{"compound": "tetragonal NbAs", "space_group": "I4_1md, tetragonal", "system": "unsupported (112) film with a thickness of 1.13 nm, made, asymmetric slab of 10 atomic layers, ordered O adlayer (3.2 atoms/nm²) on the Nb-terminated top surface", "method": "RPBE on rescaled r²SCAN geometries", "remark": "not checked against measurements", "surface binding energy per adsorbed O atom with respect to ½ O2 (negative if favourable, not ZPE-corrected) [eV]": -3.95}
{"compound": "hexagonal MoP", "space_group": "P-6m2, hexagonal", "system": "unsupported (10-10) film with a thickness of 1.12 nm, made, asymmetric slab of 8 atomic layers, ordered O adlayer (9.7 atoms/nm²) on the P-terminated top surface", "method": "r2SCAN", "remark": "not checked against measurements", "surface binding energy per adsorbed O atom with respect to ½ O2 (negative if favourable, not ZPE-corrected) [eV]": -2.06}